First-principles data

KO₃Br (R3m, no. 160) (at p = 4.5 GPa) was studied in r2SCAN, where its change in cell volume equals -12.11 %.

Within PBEsol, wurtzite ZnO (P6₃mc, no. 186) (at p = 2 GPa) is found to have a change in cell volume of -1.292 %.

2H-AlN (at p = 4.5 GPa) was studied in PBEsol, where its change in cell volume equals -2.117 %.

hcp La (P63/mmc) (at 8 GPa) was studied in r2SCAN, where its change in cell volume equals -23.34 %.

Within PBEsol, delafossite AlCuO₂ (R3̄m, no. 166) (at p = 8 GPa) is found to have a change in cell volume of -4.147 %.

ordered Ga₀.₅Al₀.₅As (P3m1, no. 156) (at p = 4 GPa) was studied in PBEsol, where its change in cell volume equals -4.872 %.

beta-cristobalite SiO2 (I-42d) (at 8 GPa) was studied in PBEsol, where its change in cell volume equals -23.71 %.

Within PBEsol, rhombohedral AlLaO₃ (at p = 2 GPa) is found to have a change in cell volume of -0.989 %.

Within PBEsol, Nb₂C (P3̄m1, no. 164) (at p = 6 GPa) is found to have a change in cell volume of -2.415 %.

Within PBEsol, alpha-Ti (P63/mmc) (at 9 GPa) is found to have a change in cell volume of -6.479 %.

Within PBEsol, rhombohedral Sb (R3̄m, no. 166) (at p = 1.5 GPa) is found to have a change in cell volume of -3.223 %.

GaBP₂ (P3m1, no. 156) (at p = 6 GPa) was studied in PBEsol, where its change in cell volume equals -4.793 %.

Within PBEsol, wurtzite ZnS (P6₃mc, no. 186) (at p = 16 GPa) is found to have a change in cell volume of -13.54 %.

beta-NaN₃ (at p = 3 GPa) was studied in r2SCAN, where its change in cell volume equals -8.733 %.

Os (P6₃/mmc, no. 194) (at p = 6 GPa) was studied in PBEsol, where its change in cell volume equals -1.335 %.

Within PBEsol, Ta₂Si (I4/mcm, no. 140) (at p = 8 GPa) is found to have a change in cell volume of -3.233 %.

Within PBEsol, hcp Re (P6₃/mmc, no. 194) (at p = 4 GPa) is found to have a change in cell volume of -0.970 %.

Within r2SCAN, B₂NP (P3m1, no. 156) (at p = 3 GPa) is found to have a change in cell volume of -1.301 %.

ScLiS₂ (R3̄m, no. 166) (at p = 2 GPa) was studied in PBEsol, where its change in cell volume equals -3.076 %.

Within PBEsol, rutile IrO₂ (at p = 4.5 GPa) is found to have a change in cell volume of -1.478 %.

Within PBEsol, AlB2-type VB₂ (at p = 15 GPa) is found to have a change in cell volume of -4.516 %.

Within PBEsol, CaZn2P2 (P-3m1) (at 20 GPa) is found to have a change in cell volume of -16.68 %.

Within PBEsol, L10 CuAu (at p = 9 GPa) is found to have a change in cell volume of -4.536 %.

Within PBEsol, Zr2Ni (I4/mcm) (at 3 GPa) is found to have a change in cell volume of -2.197 %.